formula, system, functional, remark, "Mo 3d5/2 binding energy (referenced to the Fermi level, calibrated to one measured line) [eV]", XPS chemical shift of Mo 3d5/2 from the substrate component [eV]
bare Mo(110), "surface Mo atom (bonded to 10 Mo, and to 2 C of the adsorbate; 0.2 Å above the adsorbate-free surface's top heavy atom) beside intact adsorbed HfCp(NMe2)3, coverage 0.89 per nm²", PBEsol ΔSCF on r2SCAN+rVV10 geometries, "its lab check passed, but had no case like this; partly dissociated, with a bond stretched by over 18%", 227.95, 0.06